Simulation summary

Calculations on HI adsorbate on Ir(111) predosed with 1.9 hfac per square nanometre (1.61 nm² cell, hfac: hexafluoroacetylacetonate) with RPBE//rev-vdW-DF2 (remark: the same calculation in rev-vdW-DF2 missed its lab check on clean surfaces) yield an E$_{ads}$ (negative if bound) of 0.04 eV.
With r²SCAN+rVV10//rev-vdW-DF2, we obtain for Ru(acac)2(CO)$_2$* → Ru(acac)(CO)$_2$* + acac* on Ru(0001)/C$_2$H$_5$ (4.4 C$_2$H$_5$ per nm²) (1.59 nm² cell, acac: acetylacetonate) (remark: the same calculation in rev-vdW-DF2 missed its lab check on clean surfaces' barriers; the layer rearranges into a higher form than its reference, and a lower one may exist; the search may have missed a lower arrangement of the layer; a lower path may have been missed; any barrier to entering the layer is left out) a transition-state level on the energy profile, with the gas-phase reactant as zero of -0.39 eV.
Calculations on a gain peak (mostly the O-H stretch of hydrogen-bonded OH bonded to Si) in the infrared difference spectrum (after less before, reacting groups only, field normal to the surface, 20 cm-1 line width) of the step O-Ru(C5H5)(CO)2* + H2O → O-Ru(OH)(CO)2* + CpH (earlier: RuCpEt(CO)2 binds at O-H and loses Et as C2H6) on low-cristobalite SiO$_2$(101) (single-silanol coverage: 4.9 nm⁻²) (1.6 nm² supercell) with r²SCAN+rVV10 (remark: such values missed their lab check in r2SCAN+rVV10; the product may have lower forms) yield a ν̃_harm of 2713 cm⁻¹.
Calculations on the product complex of the vapor-phase ligand redistribution InH(CH$_3$)$_2$ + BH$_3$ → InH$_2$(CH$_3$) + BH$_2$CH$_3$ (singlet state) with PBE0-D3(BJ)//ωB97X-D3(BJ) (remark: not checked against measurements) yield a 298 K enthalpy referenced to the isolated reactants of -159.0 kJ/mol.